| Compound | System | Theory | Remark | C_Q (e²qQ/h) of ¹⁷O [MHz] |
|---|---|---|---|---|
| non-crystalline InGaZnO4 | O atom (bonded to 2 Ga and 1 Zn at 1.85 to 2.00 Å), defect-free quenched configuration #6 | r²SCAN with semicore states | such values missed their lab check; a learned potential made the glass | 4.79 |